crystal, symmetry, system, method, result
barium silver bismuth oxide (Ba2AgBiO6), Fm-3m, "neutral oxygen vacancy defect, under oxygen-rich conditions", r2SCAN meta-GGA, defect formation energy 0.50 eV
CaMg2N2 (calcium magnesium nitride), P-3m1, face: (0 0 1), r2SCAN meta-GGA, ⟨γ⟩_Wulff 1.02 J/m^2; Wulff area ratio A_{hkl}/A_total for the dominant form 78 %; Wulff shape flatness 1.18; crystal elongation from the Wulff construction 1; degree of sphericity of the equilibrium crystal habit 0.84; 5 nm particle formation energy -0.861 eV atom⁻¹
cesium rhodium platinum germanide (Cs2Rh2PtGe3), Cmcm, -, DFT (PBEsol), volume 25.2 A^3/atom
Li5InAs2Te, I-4m2, -, r2SCAN+rVV10, magnetic moment 0.00 μB/atom